Calculated properties

ordered Hg0.2Zn0.8Se0.4Te0.6(11-20) surface (R3m, rhombohedral) (slab thickness = 8.5 Å) was studied in HSE06, where its surface energy equals 0.17 J/m².
Within r2SCAN, InSnBi(11-20) surface (P3m1, trigonal) (slab thickness = 3.4 Å) is found to have a surface energy of 0.33 J/m².
zircon ScVO4(110) surface (slab thickness = 12.0 Å) was studied in HSE06, where its surface energy equals 0.74 J/m².
Within PBEsol, Ca2SnS4(100) surface (Pbam, orthorhombic) (slab thickness = 17.6 Å) is found to have a surface energy of 0.89 J/m².